DFT results

[evGW@r2SCAN] monoclinic Zn3CaSe4 (#6): computed bandgap energy = 3.0 eV
[N12-SX] monoclinic Pb4Sr2Sb3As (#8): computed bandgap energy = 0.3 eV
[HSE06] orthorhombic Cu2Nb (#71): computed bandgap energy = 0.0 eV
[HSEsol+SOC] CrB-type titanium monoboride: computed bandgap energy = 0.0 eV; vs expt.: TiB (Pnma): band gap = 0 eV (a metal, no gap)
[SCAN0] rhombohedral trititanium tetranitride (#166): computed bandgap energy = 1.5 eV; vs expt.: Ti3N4 (phase not stated): optical gap = 0.93 eV
[HSE06] TaNb2W3 (P4/mmm): computed bandgap energy = 0.0 eV
[HSE12s] η-AuSn4 (Ccce), +1.6% uniaxial strain along [001]: computed bandgap energy = 0.0 eV
[HSE06] monoclinic Mo5Sc (#12): computed bandgap energy = 0.0 eV